Computed values

According to DFT-r2SCAN, an O vacancy near the interface of SiO2 on the (0001) and (000-1) faces of 4H-SiC (3.1 Å into the amorphous SiO2 from interface 1, the Si face, (0001), of 4H-SiC against SiO2, total charge 0, reaction: Si-Si + H2O → Si-OH + H-Si) (remark: one path at one site in one model; not checked against measurements) has a formation energy of the initial state from the neutral site and gas-phase H2O of -0.17 eV and a relative energy of the final state (zero: separated neutral site and H2O gas molecule) of -1.06 eV.
At the DFT-HSE06 level, a regular Si-O bond near the interface of SiO2 on the polar faces of GaN (1.3 Å into the amorphous SiO2 from interface 1, the Ga face, (0001), of GaN against SiO2, total charge 0, reaction: Si-O + H2O → Si-OH + H-O) (remark: one path at one site in one model; an end point may not be fully relaxed; not checked against measurements) shows a formation energy of the initial state from the neutral site and gas-phase H2O of -1.26 eV.